DFT results

Q: What does r²SCAN give for Mg3Sc2Co2 (C2/m) (-2.4% uniaxial strain along [001], other dimensions held)?
A: The calculated band-gap energy is 0.0 eV.

Task: estimate the HSE06 result for Pb2MoWO8 (I-4, tetragonal).
Answer: calculated band-gap energy 4.2 eV

Task: estimate the HSE06 result for Sc3InGa2Al4As10 (C2).
Answer: calculated Eg^dir 1.730 eV

In the lab, unstrained Na2FeC5N6H4O3 (orthorhombic, Pnnm) shows a refractive index of 1.56 (at 589 nm, least principal value).
Q: What does PBEsol give for Na2FeC5N6H4O3 (Pnnm, orthorhombic) (-2% (001) biaxial strain)?
A: The lowest zone-centre optic mode frequency (negative when imaginary) is -33.98 cm-1, the direction-averaged optical dielectric constant is 2.587 and the orientationally averaged refractive index in the long-wavelength limit is 1.608.

Q: What does PET-OMAD-S (machine-learned potential) give for ordered Sn1.5Ge3.5C (Cm, monoclinic) (remark: doubtful: it relaxed to a cell whose proportions differ from the given one's by over 8%)?
A: The bulk modulus B0 is 62 GPa.

Q: What does PBEsol give for Rh5Ge (C2/m, monoclinic)?
A: The average DOS within approximately ±0.2 eV of the Fermi level is 1.173 states/eV per atom.

Q: What does PBEsol give for LiMnAu2 (Fm-3m, cubic) (up-up-down-down magnetic structure)?
A: The net magnetization is 0.0 μB per atom.

Task: estimate the r²SCAN result for Rb3K2CuAsP (R-3m, rhombohedral) (R-3m-ordered, unlike-pair fraction 100%).
Answer: formation enthalpy -0.4 eV atom⁻¹

Task: estimate the PBEsol result for wurtzite-stannite copper zinc tin sulphide.
Answer: median photon energy of the optical transitions 3.700 eV

Task: estimate the r2SCAN+D3(BJ) result for C26H8Br2F14N2O4 (P-1, triclinic) (at 1 GPa) (remark: doubtful).
Answer: hole effective mass mh* harmonically averaged over directions 4.796 m_e

Task: estimate the PBEsol result for MgGaSiN3 (Cc, monoclinic) (+1% (001) biaxial strain).
Answer: CBM effective mass 0.30 m_e

Q: What does r²SCAN give for RaCaScSbO6 (F-43m, cubic)?
A: The calculated Eg^dir is 4.322 eV.

Task: estimate the HSE06 result for Rh2Ir4In7Sn (Pm).
Answer: mean atomic volume 20 Å³ per atom

Task: estimate the r²SCAN result for MgCuSTe (P4/mmm, tetragonal) (at 4.5 GPa).
Answer: lattice constant a 3.677 Å, cell length c 5.561 Å, mass density 5.468 g/cm3, mean distance to the closest neighbouring atom 2.600 Å, smallest first-neighbour distance of magnesium 2.600 Å and maximum first-shell Mg–neighbour separation r_max 2.780 Å

Q: What does HSE06 give for ordered Sn0.25Ge0.125Si0.625 (P1, triclinic)?
A: The calculated band-gap energy is 0.7 eV.

Task: estimate the r²SCAN result for Ca3Fe2PbO9 (P-3m1, trigonal) (in the Ba3Fe2PbO9 lattice).
Answer: net magnetization 0.5 μB per atom

Q: What does PBEsol give for InGaTa2O8 (Cm)?
A: The CBM effective mass is 0.72 m_e.

Q: What does r²SCAN give for ZrTi5Ga2O2 (Amm2, orthorhombic)?
A: The mean atomic volume is 14 Å³ per atom.

Q: What does HSE06 give for Y2S2Te (Immm)?
A: The mean atomic volume is 30 Å³ per atom.

Task: estimate the PBEsol result for In3Ga2Sb5 (I-4m2) (+4.5% shear strain between [110] and [001]).
Answer: strain energy 6.108 meV/atom and τ 1.358 GPa

Q: What does r²SCAN give for BeMn3Te4 (P-4m2) (on the lattice of BeZn3Te4)?
A: The mean distance to the closest neighbouring atom is 2.578 Å and the ⟨dNN⟩ (Mn site, 4-fold coordination) is 2.653 Å.

Task: estimate the HSE06 result for PbHg2S3 (P3m1, trigonal) (in the PbCd2S3 lattice).
Answer: mean distance to the closest neighbouring atom 2.595 Å and ⟨dNN⟩ (Hg site, 4-fold coordination) 2.566 Å

Q: What does SCAN give for In4AlP4Sb (R3m) (+1% uniaxial strain along [0001])?
A: The calculated band-gap energy is 0.0 eV.

Task: estimate the PET-OMat-S (machine-learned potential) result for Hf2CoPd9 (P4/mmm, tetragonal).
Answer: mean atomic volume 16 Å³ per atom